Calculated properties

When Sc₂Y₂O in P4/mmm is calculated with r²SCAN, the Re ε_r at 633 nm wavelength is -0.88 and the imaginary part of the dielectric constant at a wavelength of 633 nm is 11.

We ran r²SCAN on VRh6Pd in P4/mmm and found that its Re ε_r at 633 nm wavelength is -29 and its imaginary part of the dielectric constant at a wavelength of 633 nm is 40.

We ran r²SCAN on Au₅NbZr₆ in Cmmm and found that its Re ε_r at 633 nm wavelength is -5.8 and its imaginary part of the dielectric constant at a wavelength of 633 nm is 16.

We ran r²SCAN on Ga₅ZnY₂ in I4mm and found that its Re ε_r at 633 nm wavelength is -17 and its imaginary part of the dielectric constant at a wavelength of 633 nm is 39.

We ran r²SCAN+rVV10 on Ca₃N in P6₃/mcm and found that its Re ε_r at 633 nm wavelength is -3.3 and its imaginary part of the dielectric constant at a wavelength of 633 nm is 1.8.

We ran r²SCAN+rVV10 on InBa₅I₄ in I4/m and found that its Re ε_r at 633 nm wavelength is 0.74 and its imaginary part of the dielectric constant at a wavelength of 633 nm is 5.3.

When Al₉Zn₃S₁₆ in R3m is calculated with r²SCAN, the Re ε_r at 633 nm wavelength is 4.8 and the imaginary part of the dielectric constant at a wavelength of 633 nm is 0.10.

We ran r²SCAN+rVV10 on AuAgSe in P2₁ and found that its Re ε_r at 633 nm wavelength is 11 and its imaginary part of the dielectric constant at a wavelength of 633 nm is 6.6.

When SmAgPb in P63mc is calculated with r²SCAN, the Re ε_r at 633 nm wavelength is 4.6 and the imaginary part of the dielectric constant at a wavelength of 633 nm is 30.

When Zn3Al13 in Amm2 is calculated with r²SCAN, the Re ε_r at 633 nm wavelength is -47 and the imaginary part of the dielectric constant at a wavelength of 633 nm is 37.

We ran r²SCAN on KRh2As2 in I4/mmm and found that its Re ε_r at 633 nm wavelength is 9.8 and its imaginary part of the dielectric constant at a wavelength of 633 nm is 8.4.

We ran r²SCAN on AgPtSr in P2₁/c and found that its Re ε_r at 633 nm wavelength is 0.58 and its imaginary part of the dielectric constant at a wavelength of 633 nm is 12.

We ran r²SCAN on Pd2PtZn in P4/mmm and found that its Re ε_r at 633 nm wavelength is -9.2 and its imaginary part of the dielectric constant at a wavelength of 633 nm is 17.

When Sc4MgC2S in P-6m2 is calculated with r²SCAN, the Re ε_r at 633 nm wavelength is 8.1 and the imaginary part of the dielectric constant at a wavelength of 633 nm is 11.

We ran r²SCAN on Ga₂ZnCa₄ in R-3m and found that its Re ε_r at 633 nm wavelength is -1.7 and its imaginary part of the dielectric constant at a wavelength of 633 nm is 10.

We ran r²SCAN on Sn₂Au₂Sr in I4/mmm and found that its Re ε_r at 633 nm wavelength is -11 and its imaginary part of the dielectric constant at a wavelength of 633 nm is 8.5.